First-principles data

## SSeTi (space group P3m1, no. 156), 2D sheet, 2-layer
DFT (LDA) results
density of states N(E) averaged over approximately EF ± 0.2 eV: 0.249 states/eV per atom

## RhCo (space group R-3m), (10-10) surface, 5.3 Å film
PET-OMat-S (machine-learned potential) results
E_surf: 2.23 J/m²